| Formula | Symmetry | Theory | Calculated bandgap energy [eV] |
|---|---|---|---|
| Rb2CoVS4 | Fddd, No. 70 | HSE06 | 1.73 |